Calculated properties

mBEEF gives a (11-20) slab of LaFe$_2$Si in R3m, #160 (5.9 Å slab) a total magnetic moment per atom of 1.0 μB per atom.